First-principles data

CoMg30O32V (space group P4/mmm) was studied in r2SCAN+U, where its magnetic moment equals 0.00 μB/atom. Within r2SCAN+rVV10, AgCsPu2S4 (space group Cmcm) is found to have a magnetic moment of 1.25 μB/atom. Fe2Sc3Si3 (space group Cmcm) was studied in r²SCAN, where its magnetic moment equals 0.00 μB/atom. B2Cr3 (space group P4/mbm) was studied in r²SCAN, where its magnetic moment equals 0.07 μB/atom.